bixbyite In2O3, Cd_In center, on the In site with 6 O neighbours at a mean 2.19 Å, net spin 1 μB at charge 0 and 0 μB at charge -1 by HISS (remark: the host also self-traps holes; such barriers missed their lab check, and real ones can be far lower) -> nonradiative hole capture barrier in the Marcus approximation, charge state -1 before capture 0.04 eV
monoclinic Ga2O3, Zn_Ga–Ga_i pair, charge +2, on the Ga site with 4 O at 1.84 to 1.87 Å, atom: Zn with 4 O at 1.85 to 2.00 Å and 1 Ga at 2.45 Å, part of the defect by PBEsol ΔSCF on r2SCAN geometries (remark: such values missed their lab check, which had only other elements) -> Zn 2p binding energy minus that of zinc substituting for gallium in charge state -1 2.30 eV
amorphous In-Ga oxide (In:Ga = 1:1), In atom (bonded to 6 O; 3.57 Å from the defect) at an O vacancy (charge 0; the missing O was bonded to 3 In and 1 Ga; nearest metals Ga at 1.5 Å, In at 2.0 Å, In at 2.4 Å, In at 2.5 Å and Ga at 3.5 Å) by r2SCAN meta-GGA (remark: such values missed their lab check, which had only other elements; a learned potential made the glass) -> indium-115 quadrupolar coupling C_Q 187 MHz, η (EFG) 0.28
first intermediate in the aqueous cleavage of the Si-C bond of SiF3-CH2Si(OH)3 (a cluster model of SiC or SiCO) by F⁻, 3 further explicit waters, etchant at 1 mol/L, associative path; at this point: adduct by B3LYP-D4/C-PCM -> Si–C(leaving group) distance 1.875 Å, internuclear separation R(Si–O) of the new bond 1.691 Å, entering group–reaction centre–leaving group bond angle 126 °
acetylacetone (enol) adsorbed on bare NiO(100), coverage 0.73 per nm², intact by r2SCAN+rVV10 (remark: not checked against measurements; no Hubbard U) -> adsorbate binding energy E_b (more negative = stronger binding) -1.27 eV
amorphous Ga-Zn oxide (Ga:Zn = 2:1), O atom (bonded to 1 Ga and 2 Zn; 3.21 Å from the defect) at an O vacancy holding one H (charge +1; as H on metal; the missing O was bonded to 2 Ga and 1 Zn; nearest metals Zn at 1.7 Å, Ga at 1.8 Å, Ga at 3.1 Å, Ga at 3.3 Å and Ga at 3.3 Å) by LAK on r2SCAN geometries (remark: such values missed their lab check; a learned potential made the glass) -> oxygen-17 quadrupolar coupling C_Q -3.48 MHz
an N vacancy with added H near the interface of SiO2 on the polar faces of GaN, 3.9 Å into the GaN from interface 1, the Ga face, (0001), of GaN against SiO2 by r2SCAN meta-GGA (remark: one site in one model; the passivant doesn't stay bonded at the defect; not checked against measurements) -> H binding energy (positive if bound) relative to interstitial H 4.8 Å into GaN, Fermi level at the GaN VBM 0.90 eV, binding energy of H (positive for bound) referenced to the H interstitial 4.8 Å deep in GaN, E_F at midgap of GaN 0.90 eV
Si(100)-(2×1), with one H on each dimer atom, ordered monolayer of the alkene C9H10 (Si-H* + R-CH=CH2 → Si-CH2CH2R*, R = benzyl), 3.38 molecules per nm², 2 per cell by rev-vdW-DF2 (remark: this kind of calculation missed its lab check; such changes were mostly too negative) -> work function shift ΔΦ on coating (vacuum-level step, excluding band bending) -0.55 eV
tantalum nitride TaN in #187, Cd_Ta center by r2SCAN meta-GGA (remark: a structure wasn't relaxed in its final electronic state) -> net Bader charge of cadmium 0.76 e, Cd site moment, m(Cd) 0.04 μB, trace of the relaxation volume tensor 3.7 Å³, minimum Cd-N distance 2.37 Å, minimum Cd-Ta distance 2.86 Å
bare MgO(100) surface, Si atom (bonded to 3 H and N, and to O of the surface) of intact adsorbed SiH3(NMe2), coverage 0.71 per nm² by HSE06 ΔSCF on r2SCAN+rVV10 geometries (remark: its lab check passed, but had no case like this) -> Si 2p3/2 core ionization energy (relative to the vacuum level of the surface with no adsorbate, calibrated using one experimental peak) 105.37 eV
bare Ti(0001), C atom (in C2H5S; bonded to 2 H, C and S) of reacted EtSH (split into C2H5S (on Ti) and H (on Ti)), coverage 0.84 per nm² by r2SCAN ΔSCF on r2SCAN+rVV10 geometries (remark: not checked against measurements; other products may be lower) -> core-level C 1s binding-energy shift (relative to C bonded to 2 H, C and S in gaseous EtSH, after adding the adsorbate-free surface's work function) -1.95 eV, initial-state part of the C 1s shift (relative to C bonded to 2 H, C and S in gaseous EtSH, after adding the adsorbate-free surface's work function) 1.01 eV, final-state (screening) part of the C 1s shift (relative to C bonded to 2 H, C and S in gaseous EtSH, after adding the adsorbate-free surface's work function) -2.96 eV
adsorbate-free W (110) facet, surface W atom (bonded to 10 W, and to O of the adsorbate; 0.1 Å above the adsorbate-free surface's top heavy atom) beside intact adsorbed AlMe2(OiPr), coverage 0.88 per nm² by r2SCAN on r2SCAN+rVV10 geometries (remark: at best metastable, as a reacted form is lower) -> net Bader charge of the tungsten atom in the ground state 0.31 e, Bader atomic charge q(W) in the core-hole final state, hole charge counted -0.28 e
bare monoclinic HfO2(-111), C atom (in C12H10Co2O6; bonded to O and 2 Co) of reacted dicobalt hexacarbonyl tert-butylacetylene (rearranged), coverage 0.76 per nm² by r2SCAN+rVV10 (remark: other products may be lower) -> C–O bond length 1.17 Å, C-Co bond length (min) 1.74 Å, C-Co bond length (max) 2.24 Å, height above the topmost non-hydrogen atom of the adsorbate-free surface 2.1 Å
fluorinated m-ZrO2(-111) with 18.0 F/nm², ligand transfer F* + BCl3 → Cl* + BFCl2, which hands Cl to a top Zr atom (originally bonded to 5 F and 3 O; already with 1 Cl in place of as many F), 1.33 nm² cell by r2SCAN+rVV10 (remark: not checked against measurements; the starting surface has a lower form; the surface is metastable, as it has a lower form) -> adsorption energy of the unreacted molecule (negative = exothermic) -0.44 eV, reaction energy with the surface in its lowest-energy configuration found, separated reactants to separated products -0.02 eV
adsorbate-free Rh (111) facet, Si atom (in C4H10NSi; bonded to N, and to 3 Rh of the surface) of reacted SiH3(NEt2) (split into C4H10NSi (on Rh) and 3 × H (on Rh)), coverage 1.01 per nm² by r2SCAN ΔSCF on r2SCAN+rVV10 geometries (remark: not checked against measurements; other products may be lower) -> core-level Si 2p3/2 binding-energy shift (relative to Si bonded to 3 H and N in gaseous SiH3(NEt2), after adding the adsorbate-free surface's work function) -2.07 eV, initial-state part of the Si 2p3/2 shift (relative to Si bonded to 3 H and N in gaseous SiH3(NEt2), after adding the adsorbate-free surface's work function) 1.40 eV, final-state (screening) part of the Si 2p3/2 shift (relative to Si bonded to 3 H and N in gaseous SiH3(NEt2), after adding the adsorbate-free surface's work function) -3.47 eV
tantalum carbide Ta2C in #164, Ge_i center by RPBE on r2SCAN geometries (remark: not checked against measurements; it pushes an atom of C off its site) -> heat of solution of Ge from bulk germanium 4.80 eV
amorphous In-Ga mixed oxide with a molar In-to-Ga ratio of 1:5, H atom (of a hydroxyl; nearest O at 0.983 and 1.76 Å; its O has Ga at 1.83 Å (which has 4 O)) at interstitial H (charge -1; as a hydroxyl; nearest metals Ga at 2.3 Å, Ga at 2.5 Å, Ga at 2.6 Å, Ga at 2.7 Å and Ga at 2.7 Å) by r2SCAN meta-GGA (remark: such values missed their lab check, which had only other elements; a learned potential made the glass; metals trap two of the electrons, and in HSE06 such forms are almost never as stable as charge +1; includes a lasting rearrangement of the glass) -> ²H quadrupole coupling constant C_Q 0.230 MHz, η (EFG) 0.05
amorphous In-Ga-Zn oxide (In:Ga:Zn = 3:1:1), In atom (bonded to 5 O and 1 H; to 5 O without the defect; 2.11 Å from the defect) at interstitial H (charge -1; as H on metal; nearest metals Zn at 1.9 Å, In at 1.9 Å, In at 2.1 Å, In at 3.1 Å and In at 3.2 Å) by r2SCAN meta-GGA (remark: not checked against measurements; a learned potential made the glass; usually not the lowest form at this charge; includes a lasting rearrangement of the glass; without the cell's charged background, about 0.2 eV higher per unit of positive charge; with the core hole its sign may differ) -> initial-state ΔBE(In 1s) vs. the In mean in the defect-free film 0.08 eV, initial-state In 1s core-level binding energy shift relative to the same atom in the defect-free structure 0.13 eV
wurtzite GaN in P63mc, Sc on Ga's site next to interstitial F, charge 0, spin 1/2, about Cs symmetry, nucleus: Ga with 4 N at 1.89 to 1.96 Å, 1.89 Å from the atom with the most spin by r2SCAN on HSE06 geometries (remark: this charge is never the stable one) -> ⁶⁹Ga quadrupole coupling constant 17.5 MHz, Voronoi atomic spin population ρ -0.004 electrons
4-atom Mg cluster on single-layer hexagonal BN, unreacted with the surface by HSE06+D3(BJ)//r2SCAN+rVV10 (remark: the same calculation in r2SCAN+rVV10 missed its lab check; a larger cell may hold a lower, longer shape) -> heaped or upright minus flat-lying energy difference -0.29 eV
bare Mo(110), band of the bend of CH bonded to two C and Mo (the 6th highest in wavenumber of 6 such; 2 modes per cell) at the reacting site after the step aniline → NHPh* + H* (aniline dissociates at a bond to H), 1.1 nm² cell by rev-vdW-DF2 (remark: such values missed their lab check in r2SCAN+rVV10; the product may have lower forms) -> ω_harm (intensity-weighted mean) 685 cm-1
ordered In0.25Al0.75As in #215, Si_As center, an ordered alloy by DD-RSH-CAM (remark: a further charge may be stable; this method missed its lab check) -> most positive stable charge 0.00 e, lowest stable charge state -1 e
CH2CHCH2 adsorbed on Ni-terminated δ-Ni2Si(100) (axes b < a < c) precovered with 1.9 Cl per nm², 1.05 nm² cell by rev-vdW-DF2 -> Bader charge on the adsorbate (net) -0.13 e, adsorption-induced work function shift Δφ -0.54 eV, largest harmonic frequency of the adsorbed species 3124 cm-1
alpha-Al2O3, Tc_Al center, charge +3, spin 1/2, about C1 symmetry, nucleus: O with 1 Tc at 1.85 Å and 3 Al at 1.93 to 2.13 Å, 1.85 Å from the atom with the most spin by DD-PBE0 on HSE06 geometries (remark: the sign means little, as η is near 1) -> ¹⁷O NQCC 3.51 MHz
cubic Y2O3 in Ia-3, F on O's site next to Si on Y's site, charge -2, C1 symmetry, local vibrational mode: the highest of 2 found about its light atoms, mainly a stretch of O-Si by HSE06 at r2SCAN's lattice (remark: its lab check passed, but had no case like this; the structure may be metastable in r2SCAN) -> wave number within the harmonic approximation 671 cm-1
bare Ge(100) slab with p(2×2) dimer buckling, N atom (in C6H18N3Zr; bonded to 2 C and Zr; one of 2 alike) of the adsorbed product of the step Zr(NMe2)4 → Zr(NMe2)3* + NMe2*, coverage 0.78 per nm² by PBEsol ΔSCF on r2SCAN+rVV10 geometries (remark: its lab check passed, but had no case like this; the product may have lower forms) -> N 1s core ionization energy (relative to the vacuum level of the surface with no adsorbate, calibrated using one experimental peak) 403.24 eV
product complex formed when Al(N(CH3)2)3 is protonolyzed by HBr in the gas phase to Al(N(CH3)2)2Br and HN(CH3)2, singlet by ωB97M-V//ωB97X-D3(BJ) (remark: not checked against measurements) -> enthalpy minus the summed enthalpies of the isolated reactants, all at 298 K -208.7 kJ/mol
silver (111) surface, bare before adsorption, with 3.5 × 10¹⁴ S atoms/cm² adsorbed, 0.86 nm² cell by r2SCAN+rVV10 (remark: this method missed its lab check on level shifts) -> vacuum level relative to the Fermi level 5.72 eV, ΔΦ relative to the unmodified surface 1.22 eV
gaseous Sb(iPr)Cl2, name: dichloro(isopropyl)antimony by binary-encounter-Bethe (BEB) theory on G0W0 levels//ωB97X-D3(BJ) (remark: not checked against measurements) -> total electron-impact ionization cross section at 10 eV 0.108 Å², total electron-impact ionization cross section at 12 eV 0.695 Å², total electron-impact ionization cross section at 15 eV 3.28 Å², total electron-impact ionization cross section at 20 eV 8.21 Å², total electron-impact ionization cross section at 30 eV 14.8 Å², total electron-impact ionization cross section at 50 eV 19.7 Å²
Pt3Ti intermetallic in #221, cleavage along the (111) plane, L12 structure, cut between atomic planes 2.26 Å apart, with Pt and Ti outermost on both sides by PBEsol on rescaled r2SCAN geometries (remark: not checked against measurements) -> ideal work of separation to form two surfaces relaxed with (1×1) periodicity 3.96 J/m2, unrelaxed work of separation (both surfaces combined) 4.24 J/m2, maximum traction under rigid separation (estimated at the r2SCAN peak-traction opening) 32.5 GPa
polar Pca2_1 Hf0.5Zr0.5O2(001) slab between the (110) faces of two tungsten electrodes shorted together, 8 cation planes thick, ordered alloy, bcc W strained to fit the film, abrupt single-domain model, polarization counted from cubic fluorite, with Sr in place of all the outermost cations and 1 O removed for each outermost cation at its top interface, polarized toward the top interface, at the interface that the polarization points away from by r2SCAN+rVV10 (remark: not checked against measurements; the film became distorted at an interface) -> interplanar distance from the film's interfacial cation layer to the nearest electrode plane 2.82 Å, first-layer buckling of the electrode 0.22 Å, net Bader charge on the half of the electrode adjacent to the interface 3.48 e/nm², avg. Bader charge, outermost film O -1.25 e, maximum vertical offset Δz of the film's O from its outermost cations (positive toward the electrode) 1.51 Å
bare (111)-oriented Ir, band of the bend of CH bonded to two C, Ir and Pt (mixed with the C-C stretch of CH bonded to two C and Pt; wag of CH2 bonded to C and Ir; the 4th highest in wavenumber of 5 such; one mode per cell) at the reacting site after the step Pt(MeCp)Me3 → C9H15Pt* + H* (Pt(MeCp)Me3 dissociates at a C-H bond of the ring's methyl), 1.0 nm² cell by r2SCAN+rVV10 (remark: not checked against measurements; the product may have lower forms) -> infrared intensity I_⊥ (per cell, field perpendicular to the surface plane) 0.1 km/mol